Calculations on the (110) surface of TaNbVW (space group F-43m) (4.5 Å film) with HISS+SOC (remark: doubtful: it includes the strain energy of another functional's geometry) yield a surface energy of 3.0 J/m².
With r²SCAN, we obtain for the (10-10) trigonal Pd2NiSb6 surface (space group P-31m) (5.7 Å thin film) a surface energy of 0.7 J/m².
With r2SCAN+D4, we obtain for the (010) surface of In4AlAs3Sb2 (space group Cm) (8.7 Å film) (remark: doubtful: it includes the strain energy of another functional's geometry) a surface energy of 0.6 J/m².
With r²SCAN, we obtain for the (100) tetragonal Ca3Ag2 surface (space group P4/mbm) (16.0 Å thin film) a surface energy of 0.7 J/m².
Calculations on the (100) tetragonal Fe2PtNi surface (space group I-4m2) (5.5 Å thin film) with GGA-PBEsol yield a surface energy of 2.6 J/m².
With SevenNet-0 (machine-learned potential), we obtain for the (100) surface of LaYBi (space group I4/mmm) (8.9 Å film) a surface energy of 0.5 J/m².
Calculations on the (0001) hexagonal Mg3Hf3Zr surface (space group P6_3/m) (7.4 Å thin film) with GGA-PBEsol yield a surface energy of 1.4 J/m².
Calculations on the (110) tetragonal Pd4Te surface (space group P-42_1c) (3.8 Å thin film) with r2SCAN+SOC (remark: doubtful: it includes the strain energy of another functional's geometry) yield a surface energy of 1.3 J/m².
Calculations on the (010) surface of NbCoB2 (space group Pnma) (4.7 Å film) with HISS (remark: doubtful: it includes the strain energy of another functional's geometry) yield a surface energy of 3.7 J/m².
With optPBE-vdW, we obtain for the (100) tetragonal BaCaPt surface (space group P4/nmm) (11.8 Å thin film) (remark: doubtful: it includes the strain energy of another functional's geometry) a surface energy of 0.5 J/m².
Calculations on the (100) surface of epsilon-Ag3Sn (space group Pmmn) (4.8 Å film) with LDA (remark: doubtful: it includes the strain energy of another functional's geometry) yield a surface energy of 1.0 J/m².
With r²SCAN, we obtain for the (001) surface of BiRhO3 (space group Pnma) (10.6 Å film) a surface energy of 1.1 J/m².
Calculations on the (001) surface of IrSiTe (space group P21/c) (14.5 Å film) with LAK (remark: doubtful: it includes the strain energy of another functional's geometry) yield a surface energy of 1.0 J/m².
With GGA-PBEsol, we obtain for the (001) monoclinic rhodium diarsenide surface (space group P2_1/c) (5.6 Å thin film) a surface energy of 1.1 J/m².
With r²SCAN, we obtain for the (100) tetragonal Mg2Zn3S4Se surface (space group I-4m2) (3.9 Å thin film) a surface energy of 0.5 J/m².
Calculations on the (010) orthorhombic Sr2Cu surface (space group Pnma) (8.6 Å thin film) with r²SCAN yield a surface energy of 0.6 J/m².
Calculations on the (010) monoclinic CsCl2 surface (space group C2/m) (9.4 Å thin film) with GGA-PBEsol yield a surface energy of 0.2 J/m².
Calculations on the (10-10) trigonal Ti3MoAl2 surface (space group P-3m1) (11.6 Å thin film) with LDA (remark: doubtful: it includes the strain energy of another functional's geometry) yield a surface energy of 2.6 J/m².
With r2SCAN+SOC, we obtain for the (10-11) surface of WB2 (space group R-3m) (12.3 Å film) a surface energy of 2.9 J/m².
With PET-MAD-S 1.6 (machine-learned potential), we obtain for the (100) tetragonal TiPd5Cu2 surface (space group I4/mmm) (7.9 Å thin film) a surface energy of 1.9 J/m².
Calculations on the (110) tetragonal Ta4Nb4Mo surface (space group I4/mmm) (13.8 Å thin film) with rev-vdW-DF2 (remark: doubtful: it includes the strain energy of another functional's geometry) yield a surface energy of 2.5 J/m².
With OFR2, we obtain for the (0001) surface of Au2CuZn4 (space group R-3m) (20.4 Å film) (remark: doubtful: it includes the strain energy of another functional's geometry) a surface energy of 0.9 J/m².
With r²SCAN, we obtain for the (100) tetragonal V2WSi2 surface (space group P4/mbm) (12.9 Å thin film) a surface energy of 2.5 J/m².
Calculations on the (0001) rhombohedral Mg4Cu2Zn surface (space group R-3m) (21.1 Å thin film) with HSEsol (remark: doubtful: it includes the strain energy of another functional's geometry) yield a surface energy of 0.9 J/m².
With HSE, we obtain for the (010) orthorhombic CdSiN2 surface (space group Pna2_1) (10.0 Å thin film) a surface energy of 1.8 J/m².
With HSE, we obtain for the (101) tetragonal NiAu4Ag surface (space group P4/mmm) (11.1 Å thin film) (remark: doubtful: it includes the strain energy of another functional's geometry) a surface energy of 1.2 J/m².
With HSE, we obtain for the (11-20) surface of rhombohedral BaBiO3 (space group R-3) (6.2 Å film) a surface energy of 0.6 J/m².
With r2SCAN+rVV10, we obtain for the (11-20) surface of BaMnPtO6 (space group P312) (10.2 Å film) a surface energy of 1.1 J/m².
Calculations on the (11-20) hexagonal RbAuTe surface (space group P6_3/mmc) (7.0 Å thin film) with GGA-PBEsol yield a surface energy of 0.3 J/m².
Calculations on the (110) tetragonal RhPdZnGa surface (space group P4mm) (8.6 Å thin film) with SevenNet-l3i5 (machine-learned potential) yield a surface energy of 1.1 J/m².
Calculations on the (11-20) rhombohedral La4N2O surface (space group R-3m) (7.2 Å thin film) with MACE-MPA-0 (machine-learned potential) yield a surface energy of 0.7 J/m².
Calculations on the (010) monoclinic BeCdHgTe3 surface (space group Cm) (4.3 Å thin film) with PET-MAD-S 1.6 (machine-learned potential) yield a surface energy of 0.2 J/m².